Q: What does DFT-r2SCAN give for Cs2Sn2O3 (R-3m, No. 166)?
A: The total magnetic moment per atom is 0.00 μB per atom.

Task: estimate the DFT-HSE06 result for BaCaTi2O6 (C2/c).
Answer: total magnetic moment per atom 0.00 μB per atom